First-principles data

As1 Ba1 O3 (R3m, #160) by PBEsol -> formation enthalpy -1.92 eV atom⁻¹
F6 Mg1 Pb1 (Fm-3m, #225) by PET-MAD-S 1.6 (machine-learned potential) -> G_Hill 35.56 GPa, E_Hill 92.70 GPa, elastic modulus C11 187.9 GPa, elastic modulus C12 23.87 GPa, elastic modulus C44 18.73 GPa, Poisson's ratio from the Hill-averaged bulk and shear moduli 0.303
FeAuF6 (R-3) by HSE06 -> minimum optical phonon frequency ω_min at the Γ point (imaginary modes negative) 87.52 1/cm
O6 P1 Ra2 Y1 (Fm-3m, #225) by PET-MAD-S 1.6 (machine-learned potential) -> K0 135 GPa
Ag4 As1 Ba2 Sb3 Sr2 (Cm, #8) by AM05 (remark: doubtful: it includes the strain energy of another functional's geometry) -> formation enthalpy -0.81 eV atom⁻¹
As1 Ge1 Se1 (Pnna, #52), +1.5% axial strain in the [010] direction by RS-DDH -> calculated minimum direct band gap 2.223 eV
CsCl-type PdCu, (111) biaxial strain, ε = -1% by HSE06 -> electronic density of states near the Fermi level (within about 0.2 eV) 0.218 states/eV per atom, Fermi velocity averaged over the Fermi surface 8.975 10⁵ m/s, elastic strain energy 2.773 meV/atom, average in-plane normal stress (+ tensile, − compressive) -3.307 GPa
Li2 Sr1 (P6/mmm, #191) by SevenNet-0 (machine-learned potential) -> formation enthalpy 0.04 eV atom⁻¹
Nb2TaMo (Fm-3m) by r2SCAN -> e-ph coupling constant 0.754, mean free path le of conduction electrons at 300 K 4.984 nm
Cu1 Mg1 Zr4 (P4/mmm, #123) by HSE06 -> minimum optical phonon frequency ω_min at the Γ point (imaginary modes negative) 68.06 1/cm
SrCaHf2N4 (P4mm) by HSE06 -> formation enthalpy -1.43 eV atom⁻¹
Ca1 Ga1 P1 (P4/nmm, #129) by MS-B86bl -> electronic density of states near the Fermi level (within about 0.2 eV) 0.218 states/eV per atom